Simulation summary

| Crystal | Space group | System | Method | Remark | Result |
|---|---|---|---|---|---|
| ordered Si1.5Ge0.5C | Imm2 | - | PET-OMat-S (machine-learned potential) | - | volume 13.3 Å³ per atom |
| Zn5CdS5Se | P3m1 | +0.8% isotropic strain within the (10-10) plane | PBEsol+D3(BJ) | - | calculated smallest direct gap 1.193 eV |
| In3AlGa2P3As3 | P31m | +0.5% biaxial strain in the (0001) plane | PBE | - | energy relative to the unstrained cell 0.501 meV/atom; mean in-plane stress, positive in tension 0.634 GPa |
| ReNiBi | F-43m | - | RPBE | doubtful: differences from other cells or methods may come from unequal k-meshes, smearings or other settings | lowest optical phonon at the zone centre (negative if imaginary) 113.5 cm⁻¹ |